First-principles data

1. clean AlN(10-10), surface Al atom (bonded to 3 N, and to Cl of the adsorbate; 0.1 Å above the adsorbate-free surface's top heavy atom; one of 5 alike) beside reacted TaCl5 (split into Cl4Ta (on Al and N) and Cl (on Al)), adsorbed at an areal density of 1.08/nm²: r²SCAN ΔSCF on r²SCAN+rVV10 geometries (remark: its lab check passed, but had no case like this; other products may be lower) core-level Al 2p3/2 binding-energy shift (relative to the substrate's own line) 1.10 eV, initial-state part of the Al 2p3/2 shift (relative to the substrate's own line) 1.00 eV, final-state (screening) part of the Al 2p3/2 shift (relative to the substrate's own line) 0.10 eV
2. hydroxylated α-Al2O3(0001), with 15.3 bridging OH per nm², Al atom (in a molecule with no bond to the surface; bonded to 3 C) of intact adsorbed Al2Me6, coverage 0.73 per nm²: PBEsol ΔSCF on r²SCAN+rVV10 geometries (remark: not checked against measurements; partly dissociated, with a bond stretched by over 18%) core-level Al 2p3/2 binding-energy shift (relative to Al bonded to 4 C in gaseous Al2Me6) -2.07 eV